Calculated properties

Compound & Space group & Case & Functional & Result \\
\hline
platinum palladium silicide PtPdSi$_{2}$ & Pmc2$_{1}$ & +3% biaxial strain in the (001) plane & DFT (PBEsol) & a-axis lattice constant 3.647 Å; unit-cell parameter b 6.190 Å; length of lattice vector c 5.421 Å; ρ$_{calc}$ 9.706 g cm⁻³; average nearest-neighbor distance 2.430 Å; shortest Pt–neighbor distance in the first coordination shell 2.417 Å \\
InAlGa3Sb5 & Pm & - & DFT (PBEsol) & a-axis lattice constant 7.567 Å; unit-cell parameter b 4.419 Å; length of lattice vector c 18.10 Å; ρ$_{calc}$ 5.316 g cm⁻³; average nearest-neighbor distance 2.665 Å; lattice angle β of the conventional cell 97.81 ° \\